compound & symmetry & method & result \\
\hline
BaAl₂Si₂ & P3̄m1, #164 & PBEsol & length of lattice vector a 4.218 angstrom; lattice parameter c 7.662 angstrom; mass per unit volume 3.482 g/cm3; average nearest-neighbor distance 2.683 angstrom \\
Nb₂CuCS₂ & P3m1, #156 & r2SCAN & length of lattice vector a 3.362 angstrom; lattice parameter c 8.999 angstrom; mass per unit volume 6.134 g/cm3; average nearest-neighbor distance 2.228 angstrom \\
MgZr₃N₄ & I4/mmm, #139 & r2SCAN & length of lattice vector a 4.528 angstrom; lattice parameter c 9.107 angstrom; mass per unit volume 6.295 g/cm3; average nearest-neighbor distance 2.257 angstrom \\
ordered MgS₀.₅Se₀.₅ & R3̄m, #166 & r2SCAN & length of lattice vector a 3.768 angstrom; lattice parameter c 18.47 angstrom; mass per unit volume 3.502 g/cm3; average nearest-neighbor distance 2.648 angstrom; shortest bond length from Mg to its first coordination sphere 2.631 angstrom; maximum distance from Mg to its first-shell neighbors 2.699 angstrom \\